First-principles data

LaZn3As3 (Pnma) | r2SCAN+rVV10 | formation enthalpy -0.71 eV/atom
In₄Sc₂O₉ (P3̄c1), temperature: 300, mass of: Sc, mass: 114.8 | Boltzmann equation in r2SCAN, with Sc's mass set to 114.8 | relative coherence contribution to the lattice thermal conductivity at room temperature (BTE, r2SCAN, one element's mass changed) 5.99 % | four-phonon scattering fraction for heat-carrying modes at room temperature from the Boltzmann transport equation with r2SCAN and an altered atomic mass for one element 4.9 % | Λ50 at room temperature (phonon BTE, r2SCAN, mass of one element changed) 100.6 nm | r2SCAN phonon thermal conductivity in the a direction at room temperature from Boltzmann transport theory with one element's mass artificially altered 12.83 W/mK | κL along b at room temperature (r2SCAN, phonon BTE, modified mass for one element) 12.83 W/mK | phonon thermal conductivity in the c direction at room temperature from the BTE with r2SCAN force constants and one element assigned a different mass 13.33 W/mK
Ca₃Li₄Si₂N₆ (C2/m), no spin | DFT (r2SCAN) | volume 11.2 Å^3/atom
CaNb3O6 (Immm) | hybrid DFT (HSE06) | calculated Eg^dir 0.53 eV | calculated E_gap with SO coupling 0.50 eV | D_calc 5.70 g/cm³ | ΔE vs. competing phases 23 meV/atom
CeMgP₂O₈ (I4̄m2) | r2SCAN+rVV10 | incompressibility 140 GPa
Al₇BN₈ (Cm) | DFT (r2SCAN) | electronic part of the relative permittivity (εel) 4.34 | lowest optical phonon frequency ω_opt(Γ) 241 cm⁻¹ | max. Gamma-point phonon frequency (incl. LO/TO splitting) 959 cm⁻¹ | mean polar phonon frequency 566 cm⁻¹
CuGePS (Pca2₁) | r2SCAN+rVV10 | net spin moment 0.00 μ_B/atom
InCd₂AgS₄ (Cm) | r2SCAN+rVV10 | D_calc 4.85 g/cm³ | ΔE vs. competing phases 27 meV/atom | E_coh 3.23 eV/atom
Pt₄Ir₅(301) slab (I4/mmm) | DFT (r2SCAN) | vacuum work function 5.61 eV
Zr4GaC3 (P63/mmc), at: M | r2SCAN, harmonic | lowest zone-center optical phonon frequency from r2SCAN (imaginary modes shown as negative) 47 cm⁻¹ | r2SCAN maximum zone-center phonon frequency without the nonanalytic correction 626 cm⁻¹ | ω_min at cell-doubling q-points (r2SCAN, negative if imaginary) -7 cm⁻¹ | maximum phonon frequency (r2SCAN) 644 cm⁻¹ | ω_min(M) (r²SCAN, negative if imaginary) -7 cm⁻¹
Bi₂Ca₃O₇ (Cmc2₁) | DFT (r2SCAN) | net spin moment 0.00 μ_B/atom
Pd₆KSe₂ (P4/mmm) | DFT (r2SCAN) | net spin moment 0.00 μ_B/atom
VHfSi (I4/mmm) | DFT (r2SCAN) | incompressibility 150 GPa
LuNaO₂ (R3̄m), gap: own, wavelength: 589, thickness: 500 | r2SCAN with independent particles and r2SCANh's gap | difference in optical absorption threshold between polarizations 0.12 eV | linear absorption coefficient at a wavelength of 589 nm 0.00 per μm | theoretical maximum solar cell efficiency for a film 500 nm thick 0.0 % | independent-particle electronic dielectric constant 3.39 | Abbe number 42.1
Ti₈O₂N₃ (R3̄m), double counting: following, bands: r2scan, kelvin: 600, wavelength: 5000 | r2SCAN+DMFT at 600 K with no U on the anions | calculated paramagnetic-state gap in the dynamical mean-field theory calculation of optical properties 0.0 eV | 5000 nm optical reflectivity within DMFT 83 % | absorption coefficient at a wavelength of 5000 nm from dynamical mean-field theory 26.6 per μm | DMFT optical conductivity integrated up to 0.5 eV, normalized to the band-structure value 100 % | flat-surface solar absorptivity calculated by DMFT 37.9 % | visible light transmittance of a 10 nm metal film (DMFT) 24 %
olivine MgLiAsO₄ | r2SCAN+U | D_calc 3.75 g/cm³ | ΔE vs. competing phases 3 meV/atom